Calculated properties

cubic indium phosphide (InP) (F4̄3m), struck P lattice atom, [0.17 -1 0.01] recoil in a 144-atom cell at 0 K, 4-fold In coordination, launched 48° from the vector to a bonded neighbour, initial line of flight passing 1.7 Å from the In atom 4.6 Å ahead / r²SCAN molecular dynamics (remark: not checked against measurements; from the kinematics of one head-on collision with a free atom) / minimum Xe ion energy to give the threshold recoil (for any lasting damage) 24.3 eV / minimum electron energy to give the threshold recoil (for any lasting damage) 180 keV
zinc-blende GaSb (F-43m), vacancy of Ga next to interstitial H, charge -2, atom: Sb with 1 H at 1.70 Å and 3 Ga at 2.65 to 2.66 Å, 1.7 Å from the defect / HSE06 ΔSCF on r²SCAN geometries (remark: such values missed their lab check, which had only other elements; one k-point can split like atoms by about 0.3 eV) / core-level Sb 3d binding-energy shift (relative to the perfect crystal) -0.04 eV
amorphous In-Ga-Zn-O (In:Ga:Zn = 1:3:6), O atom (neighbours Ga at 1.87 Å (which has 4 O), Zn at 1.96 Å (4 O), Zn at 2.03 Å (4 O), Zn at 2.04 Å (4 O)), quenched sample no. 7, free of defects, convolved with a 1 eV broadening function, energies calibrated on the observed peak of ZnO / r²SCAN with a full core hole (remark: not checked against measurements; a learned potential made the glass) / peak cross-section of the O K-edge absorption (1st of 3 peaks) 1.02 Mb / peak cross-section of the O K-edge absorption (2nd of 3 peaks) 1.13 Mb / peak cross-section of the O K-edge absorption (3rd of 3 peaks) 0.50 Mb
the reaction MoCp2Cl2* → MoCpCl2* + (Cp)* on Mo(110) precovered with 9.1 CO per nm², 1.75 nm² cell / harmonic transition-state theory on optB88-vdW//rev-vdW-DF2 (remark: the same calculation in rev-vdW-DF2 missed its lab check on clean surfaces' barriers; the barrier may be far too high, as the path may not begin at the reactant's lowest pose; any barrier to entering the layer is left out; no saddle, and the path may rise further; may be too fast, as any rise to the separated fragments isn't counted) / log10 of the reaction probability per collision from the gas (300 °C, if the layer doesn't block it) 0.0
wurtzite GaN (P63mc), Li on Ga's site next to interstitial Be, charge +1, spin 1/2, about Cs symmetry, nucleus: Ga with 4 N at 1.93 to 1.95 Å, 1.95 Å from the atom with the most spin, mean of 2 alike / HSE (remark: the isotropic part lacks core polarization) / principal ⁶⁹Ga hyperfine value (smallest in size) -99.4 MHz / principal ⁶⁹Ga hyperfine value (middle in size) -102 MHz / principal ⁶⁹Ga hyperfine value (largest in size) -104 MHz
bare Ir(111), O atom (bonded to C; one of 3 alike) of intact adsorbed Co(CO)3(NO), coverage 0.98 per nm² / RPBE ΔSCF on r²SCAN+rVV10 geometries (remark: its lab check passed, but had no case like this; at best metastable, as a reacted form is lower) / core-level O 1s binding energy (from the Fermi level, calibrated to one measured line) 531.27 eV
the aqueous cleavage of the Si-O bond of Si(C6H5)(OH)2-OSiH3 (a cluster model of a low-k film or a silane's monolayer) by acid hydrolysis with H3O⁺, 3 further explicit waters, etchant at 1 mol/L, associative path / B3LYP-D4/C-PCM (remark: this method missed its lab check; probably too high, as the hydronium must stay beside the bond) / Gibbs energy rise at 25 °C (between the two points that set ωB97M-V's barrier) 89.7 kJ/mol
cleavage of the Si–Si bond in the Si cluster model Si(SiH₃)F₂-SiH₃ by aqueous OH⁻, 1 further explicit water, etchant at 1 mol/L, associative path / LC-ωPBE-D3(BJ)/SMD//B3LYP-D4 (remark: this method missed its lab check; no saddle was found, so a constrained structure stands in for it; in ωB97M-V/SMD it lies below a neighboring minimum, so is no barrier from that side; with so few waters the separated reactants lie too high, so the etchant seems too reactive) / Gibbs energy of the first transition state relative to the separated reactants (Si-O forms and H transfer, 25 °C) 29.4 kJ/mol
amorphous GeS2, one Xe atom, at one cell's bottleneck, centred 2.1 Å from the nearest atom of the undisturbed glass, closest contact Xe to S 3.35 Å / transition-state theory on r²SCAN+rVV10 (remark: not checked against measurements; a learned potential made the glass; bonds of the glass change; the top is approximate, as no saddle converged; uncertain by an order of magnitude or more; a real film may be far more permeable) / log10 of the permeability in mol/(m s Pa) (that cell's, dilute gas, 25 °C) -29.8 / log10 of the permeability in mol/(m s Pa) (that cell's, dilute gas, 200 °C) -24.1 / log10 of the permeability in mol/(m s Pa) (that cell's, dilute gas, 400 °C) -21.2
*Ti(CH₃)Cl₃ + *SiI₃ → *Ti(CH₃)Cl₂ + *SiClI₃ on the mixed Si/Ti-terminated Ti₅Si₃(0001) surface / harmonic transition-state theory on optB88-vdW//rev-vdW-DF2 (remark: the same calculation in rev-vdW-DF2 missed its lab check on barriers; the program warned about an electronic state; an adsorbed state has a lower form, perhaps behind a barrier; a pose with a barely broken bond is lower; only an estimate, as no saddle converged) / log10 of the backward rate constant in s⁻¹ (300 °C, per site at unit coverages) 10.5
Ta at the Σ = 5 (310)[001] symmetric tilt grain boundary in bcc W, taking the place of tungsten atoms, 6.3 solute atoms per square nanometre / r²SCAN + Landauer transport (remark: this method missed its lab check on pure metals' clean boundaries; may not be converged) / specific resistance added to the clean boundary's 0.28 fΩ m² / specific resistance 1.41 fΩ m² / mean electron reflection probability 55.1 % / Landauer conductance per area 0.3906 ×10¹⁵ S/m²
amorphous SiO2 with 4.1 OH per nm², etch step (*O)2Si(OH)2 + HF(g) + HF(g) → (*O)2SiF(OH) + HF(g) + H2O(g) (HF replacing OH, with a second HF as the proton's relay), at a site where one Si atom starts bonded to O at 1.60, O at 1.63, O at 1.64, O at 1.64 Å, 1.45 nm² cell / RPBE//r²SCAN+rVV10 (remark: r2SCAN+rVV10 missed its lab check on barriers; a higher saddle may lie on the way; one patch of a glass that a learned potential made; one site of one small amorphous model; the surface is metastable, as it has a lower form) / activation barrier (from the adsorbed state) 1.14 eV / transition-state energy (relative to the separated reactants) 0.38 eV / reverse barrier (from the adsorbed products) 0.84 eV / overall barrier (largest rise from any state to a later one, desorption included) 1.14 eV
AlClF₂* dissociation to AlF₂* + Cl* on the (110) face of Al-terminated D0₂₃ (ZrAl3-type) ZrAl₃ / optB88-vdW//rev-vdW-DF2 (remark: this method puts whole depositions too far uphill) / reaction energy (each species adsorbed separately) 0.20 eV
polar orthorhombic (Pca21) HfO2 with Sn on 6.25% of the cation sites, (001) film at 0% biaxial strain, one quasi-random Hf30Sn2O64 cell / GGA-PBEsol (remark: not checked against measurements) / mean static permittivity (at fixed strain) 22.2 / static permittivity normal to the film (at fixed strain) 22.8 / mean optical permittivity 5.14 / static permittivity along the long axis a (at fixed strain) 19.6 / static permittivity along b (at fixed strain) 24.4 / static permittivity along the polar axis c (at fixed strain) 22.8
H* on Co/Si-terminated CoSi(100) with 3.4 CO* per nm², periodic surface cell of 1.17 square nanometres / rev-vdW-DF2 / shortest bond from adsorbate H to surface Co 1.68 Å / shortest bond from adsorbate H to surface Si 1.69 Å
nitrogen- and hydrogen-codoped monoclinic HfO₂, space group P21/c, with N on 1.56% and H on 1.56% of anion sites, fully relaxed Hf₃₂O₆₂NH supercell / r²SCAN (remark: not checked against measurements) / energy relative to the polar Pca21 phase -69.4 meV per formula unit
H₂ on the Ni-terminated (100) surface of δ-Ni₂Si (axes b < a < c) bearing 2.9 PF₃ species per nm², periodic surface cell of 1.05 square nanometres / rev-vdW-DF2 / shortest bond from adsorbate H to surface Ni 1.63 Å / H-H bond length within the adsorbate 0.84 Å
cubic Y2O3 (Ia-3), Si on Y's site next to a vacancy of Y, charge -1, spin 1/2, on the Y site with 6 O at a mean 2.28 Å and the Y site with 6 O at a mean 2.28 Å, about C1 symmetry, nucleus: Y with 6 O at 2.19 to 2.53 Å, 2.19 Å from the atom with the most spin / PBEsol on HSE06 geometries (remark: this charge is never the stable one) / net spin on the atom (in its Voronoi cell) -0.014 electrons
the gas-phase ion-pair formation e⁻ + SeCl(SMe) → SeCl⁻ + SMe⁺ (rearranged) + e⁻ / PBE0-D3(BJ)//ωB97X-D3(BJ) (remark: not checked against measurements) / thermochemical threshold energy at 0 K 8.14 eV
gaseous ZrCl3(SMe), name: trichloro(methanethiolato)zirconium / binary-encounter-Bethe (BEB) theory on G0W0 levels//ωB97X-D3(BJ) (remark: not checked against measurements) / total electron-impact ionization cross section at 100 eV 20.2 Å² / total electron-impact ionization cross section at 200 eV 15.6 Å² / total electron-impact ionization cross section at 500 eV 8.90 Å² / total electron-impact ionization cross section at 1000 eV 5.34 Å²
hydroxyl-covered β-Ga₂O₃(010) slab with 5.8 terminal and 5.8 bridging OH per nm² of surface, surface O atom (bonded to 2 Ga, and to Ti of the adsorbate; 1.8 Å below the adsorbate-free surface's top heavy atom) beside the adsorbed product of the step O-H* + TiCl4 → O-TiCl3* + HCl, θ = 0.73 nm⁻² / PBEsol ΔSCF on r²SCAN+rVV10 geometries (remark: its lab check passed, but had no case like this; the product may have lower forms) / core-level O 1s binding energy (from the vacuum level of the adsorbate-free surface, calibrated to one measured line) 536.00 eV / core-level O 1s binding-energy shift (relative to the substrate's own line) 0.23 eV
gallium arsenide (GaAs), defect pair of antisite arsenic on the gallium sublattice and tellurium substituting for arsenic, charge 0, spin 1/2, about C3v symmetry, nucleus: As with 4 Ga at 2.45 to 2.46 Å, 6.15 Å from the atom with the most spin, mean of 6 alike / HSE (remark: the isotropic part lacks core polarization; in a test radical the isotropic part was over 25% off the all-electron value) / principal ⁷⁵As hyperfine value (smallest in size) 42.2 MHz / principal ⁷⁵As hyperfine value (middle in size) 43.8 MHz / principal ⁷⁵As hyperfine value (largest in size) 46.5 MHz
melt-quenched amorphous InGaZnO₄ (quench rate 3 K/ps), interstitial H (charge -1) / r²SCAN (remark: not checked against measurements; a learned potential made the glass; without the cell's charged background, about 0.2 eV higher per unit of positive charge; with the core hole its sign may differ; most sites include a lasting rearrangement of the glass; most sites probably have a lower form) / initial-state O 1s binding-energy shift (averaged over the O within 4 Å of the defect, relative to the same atoms without it, mean over 31 sites) -0.09 eV / initial-state O 1s binding-energy shift (averaged over the O within 4 Å of the defect, relative to the same atoms without it, lowest of 31 sites) -0.27 eV / initial-state O 1s binding-energy shift (averaged over the O within 4 Å of the defect, relative to the same atoms without it, highest of 31 sites) 0.15 eV
Be and Zr co-doped wurtzite GaN (8.33% and 8.33% of cation sites, respectively), zero stress, one Ga₄₀Be₄Zr₄N₄₈ SQS supercell, best unconstrained minimum-energy path found for switching 48 f.u. / r²SCAN+rVV10 (remark: not checked against measurements) / switching barrier 103.1 meV per formula unit
HF-modified H:Si(100)-(2×1) (5.1 added HF/nm², originally one H per dimer atom), recoil ejection of SiF3 from the surface, 5.412 eV of recoil energy imparted along the outward normal to the entire SiF₃ moiety, attached via 1 Si–Si bond with its Si lying 1.48 Å beneath the topmost atom, 1.18 nm² simulation cell, 0 K, single run / r²SCAN molecular dynamics / gain in potential energy (at 14.8 fs) 0.48 eV / gain in potential energy (at 31.3 fs) 1.26 eV / gain in potential energy (at 49.3 fs) 2.03 eV / gain in potential energy (at 71.8 fs) 2.83 eV / gain in potential energy (at 100.3 fs) 3.77 eV / gain in potential energy (at 164.8 fs) 4.18 eV
monoclinic (P21/c) HfO2 with Sr on 6.25% of the cation sites and Ta on 12.5% of the cation sites, stress-free, one quasi-random Hf26Ta4Sr2O64 cell / r²SCAN (remark: not checked against measurements) / mean optical permittivity 4.61
clean Ge(001)-2×1 at an in-plane strain of −1.5%, reaction SiH3CH3(g) → SiH2CH3* + H* (dissociative adsorption) at the two atoms of one dimer (bare Ge and bare Ge), 2.48 nm² simulation cell / r²SCAN+rVV10 (remark: not checked against measurements) / adsorption energy before reaction (negative if bound) -0.52 eV / reaction energy (from the separated reactants to the product) -1.59 eV
monoclinic hafnium oxide (P2₁/c), defect pair of aluminum substituting for hafnium and tungsten substituting for hafnium, charge -2, spin 3/2, about C1 symmetry, nucleus: W with 6 O at 2.02 to 2.23 Å, part of the defect and with the most spin / PBEsol on HSE06 geometries / net spin on the atom (in its Voronoi cell) 2.076 electrons
step AlCl* + H* ⟶ HCl* + Al* on the mixed Al/Ru-terminated RuAl(110) slab / RPBE//rev-vdW-DF2 (remark: this method puts whole depositions too far uphill) / reaction energy (each species adsorbed separately) 2.20 eV
ordered Hf₀.₅Zr₀.₅O₂ (Cmmm), platinum substituting for zirconium / HSE / distance from the Pt atom to its nearest neighbour, O (charge -1) 2.05 Å / displacement of the Pt atom from the lattice site (charge -1) 0.00 Å / distance from the Pt atom to its nearest neighbour, O (charge -2) 2.06 Å / displacement of the Pt atom from the lattice site (charge -2) 0.00 Å / distance from the Pt atom to its nearest neighbour, O (charge -4) 1.97 Å / displacement of the Pt atom from the lattice site (charge -4) 1.31 Å
amorphous indium-gallium oxide (1:5 In:Ga), O atom (bonded to 2 In and 2 Ga at 1.91 to 2.43 Å), defect-free, melt-quenched sample 8 / r²SCAN (remark: such values missed their lab check; a learned potential made the glass) / quadrupole coupling C_Q of ¹⁷O -3.05 MHz / field-gradient asymmetry η 0.74
reaction Rh(cod)(Cp)* → Rh(cyclo[CCH2CH2CHCHCH2CH2CH])(Cp)* + H* on Rh(211) precovered with 7.9 NH per nm², 1.78 nm² cell, cod: 1,5-cyclooctadiene / r²SCAN+rVV10//rev-vdW-DF2 (remark: the same calculation in rev-vdW-DF2 missed its lab check on clean surfaces' barriers; the slab's lower magnetic state isn't used) / activation barrier from the adsorbed reactant 1.31 eV / energy of the transition state relative to the gas-phase reactant 0.02 eV